{"compound": "rock-salt PbSe", "space_group": "Fm-3m", "system": "(001) surface, 9.3 Å film", "measured": "PbSe (Fm-3m): electron affinity 4.2 eV", "method": "PBE0@PBE", "CBM depth below vacuum [eV]": 3.31}
{"compound": "Sr2HfTiO6", "space_group": "I4/m", "system": "(100) surface, 11.2 Å film", "method": "DFT-PBE", "CBM depth below vacuum [eV]": 3.24}
{"compound": "gallium monosulfide (GaS)", "space_group": "R-3m", "system": "freestanding sheet, 2-layer", "method": "vdW-DF", "CBM depth below vacuum [eV]": 3.48}
{"compound": "Al1 Ga1 N4 Y2", "space_group": "Cm", "system": "(010) surface plane, 8.7 Å thick", "method": "HSE06@PBE", "CBM depth below vacuum [eV]": 1.87}
{"compound": "wurtzite magnesium monoxide", "space_group": "P6_3mc", "system": "(10-10) surface plane, 14.3 Å thick", "measured": "MgO (rocksalt, Fm-3m): electron affinity 0.85 eV (300 K)", "method": "DFT-HSE06", "CBM depth below vacuum [eV]": 2.16}
{"compound": "S1 Se1 Zr1", "system": "freestanding sheet", "method": "DFT (LDA)", "CBM depth below vacuum [eV]": 5.58}
{"compound": "1T-hafnium(IV) selenide", "system": "freestanding sheet, 4-layer", "method": "DFT (LDA)", "CBM depth below vacuum [eV]": 5.38}
{"compound": "α-tin(II) oxide", "system": "freestanding sheet, 1L", "measured": "SnO (P4/nmm): electron affinity 3.8 eV (printed film about 4 nm thick, UPS)", "method": "DFT (LDA)", "CBM depth below vacuum [eV]": 2.49}
{"compound": "monoclinic HfO2", "space_group": "P21/c", "system": "(010) surface, 5.2 Å film", "measured": "HfO2 (phase not stated): electron affinity 2.5 eV", "method": "AM05", "CBM depth below vacuum [eV]": 1.30}
{"compound": "Al2 As1 Ga1 P2", "space_group": "Imm2", "system": "(010) surface plane, 17.6 Å thick", "method": "HSE06@PBE", "CBM depth below vacuum [eV]": 4.12}
{"compound": "O8 Te3 Zn2", "space_group": "C2/c", "system": "(001) surface plane, 5.8 Å thick", "method": "DFT-PBE", "CBM depth below vacuum [eV]": 2.51}
{"compound": "Al1 As1 In2 P2", "space_group": "Imm2", "system": "(010) surface plane, 12.4 Å thick", "method": "DFT-r2SCAN", "CBM depth below vacuum [eV]": 3.85}
{"compound": "dipotassium sulfide (K2S)", "space_group": "Fm-3m", "system": "(111) surface plane, 12.5 Å thick", "method": "HSE06@PBE", "CBM depth below vacuum [eV]": 0.91}
{"compound": "ferroelectric orthorhombic zirconium oxide", "system": "(100) surface plane, 7.9 Å thick", "measured": "ZrO2 (phase not stated): electron affinity 2.4 eV", "method": "HSE06@PBE", "CBM depth below vacuum [eV]": 3.04}
{"compound": "beta-trigermanium tetranitride", "system": "(0001) surface plane, 4.6 Å thick", "method": "DFT-PBE", "CBM depth below vacuum [eV]": 5.50}
{"compound": "O8 S1 Se1 Sn2", "system": "freestanding sheet", "method": "optB88-vdW", "remark": "doubtful", "CBM depth below vacuum [eV]": 4.46}
{"compound": "W2MoS6", "system": "sheet", "method": "DFT-PBE", "CBM depth below vacuum [eV]": 3.93}
{"compound": "Ga1 In1 Sb2", "space_group": "P3m1", "system": "(11-20) surface plane, 4.5 Å thick", "method": "DFT-PBE", "CBM depth below vacuum [eV]": 3.71}
{"compound": "yttrium orthoniobate (YNbO4)", "space_group": "P2_1", "system": "(100) surface plane, 15.3 Å thick", "method": "DFT-PBE", "CBM depth below vacuum [eV]": 3.95}
{"compound": "Cd5 S1 Te4", "space_group": "R3m", "system": "(11-20) surface plane, 4.5 Å thick", "method": "DFT (LDA)", "CBM depth below vacuum [eV]": 3.69}
{"compound": "Bi3 Sb1 Te6", "space_group": "Pm", "system": "freestanding sheet, 2-layer", "method": "r²SCAN+D3(BJ)", "remark": "doubtful", "CBM depth below vacuum [eV]": 4.32}
{"compound": "Ga3 P1 Sb2", "space_group": "Imm2", "system": "(100) surface plane, 4.2 Å thick", "method": "DFT-PBEsol", "CBM depth below vacuum [eV]": 3.85}
{"compound": "Mg2SSe", "space_group": "R-3m", "system": "(11-20) surface, 3.8 Å film", "method": "RPBE", "CBM depth below vacuum [eV]": 3.15}
{"compound": "Cd1 O5 Se2", "space_group": "C2/c", "system": "(001) surface plane, 7.8 Å thick", "method": "DFT-PBEsol", "CBM depth below vacuum [eV]": 3.49}